Crystal  Symmetry  System  Functional  Remark  Result  measured
MgLa₂FeS₆  R3̄, no. 148  -  HSE  doubtful  E_form -1.45 eV/atom  -
AgAlSeTe  I2₁2₁2₁, no. 24  -  PET-OMat-S (machine-learned potential)  -  lowest ω_opt(Γ) (< 0 if imaginary) 24.41 1/cm; average lattice thermal conductivity at 300 K 0.624 W/mK; isotopically pure lattice thermal conductivity κ_pure at 300 K, averaged over x, y and z 0.625 W/mK  -
CaY₂P  R3̄m, no. 166  -  HSE  doubtful: it includes the strain energy of another functional's geometry  E_form -0.87 eV/atom  -
CaScCu₂Ge₂  P3̄m1, no. 164  -  GGA-PBEsol  -  intrinsic resistivity at 300 K 40.1 μΩ cm  -
CaLaPdAu  Amm2  on the lattice of CaLaPdCu  HSEsol  -  calculated E_gap 0.00 eV  -
Zn₇S₆Se  R3m, no. 160  -  PET-OMAD-S+D3(BJ) (machine-learned potential)  -  compression modulus 79 GPa  -
Ag₃Ge  Pm3̄m, no. 221  -  DFT-LDA  -  compression modulus 123 GPa  -
NaMoTl₂F₆  Fm3̄m, no. 225  -  DFT-LDA  -  largest single-site spin moment (m_max) 2.520 Bohr magnetons  -
PbSi₄O₉  C2, no. 5  -  mTASK  -  calculated E_gap 5.30 eV  -
InAl₂NAs₂  P3m1, no. 156  -  SCAN  -  N(E) within ~0.2 eV of E_F 0.096 states/eV per atom  -
Hg₂GeTe₄  I4̄2m, no. 121  -  MACE-MPA-0 (machine-learned potential)  without LO-TO splitting  highest Γ-point phonon frequency 192 1/cm  -
HfZrZnIn  I4/mmm  at 5 GPa  HSE  -  average volume per atom 19.1 Å^3/atom  -
Cs₄ZnP₂  R3̄m, no. 166  (0001) in-plane biaxial strain of +1.6%, no out-of-plane cell relaxation  r²SCAN  -  lowest ω_opt(Γ) (< 0 if imaginary) 30.97 1/cm; average electronic part of the relative permittivity 4.559; direction-averaged n(0) 2.135  -
HfNiCuSi₂  I4̄m2, no. 119  -  r²SCAN  -  E_form -0.61 eV/atom  -
Nb5W2  R-3m  -  PET-OMAD-S (machine-learned potential)  -  average volume per atom 17.0 Å^3/atom  -
alpha-B  R3̄m, no. 166  (0001) biaxial strain, ε = -1.2%  r2SCAN+D4  -  lowest ω_opt(Γ) (< 0 if imaginary) 493.8 1/cm; average electronic part of the relative permittivity 9.071; direction-averaged n(0) 3.012  unstrained B (beta-rhombohedral, R-3m): electronic permittivity = 8.4 (polycrystal, short-wavelength side of the 21 um absorption band); unstrained B (β-B, R-3m): refractive index = 3.2 (at 1000 nm)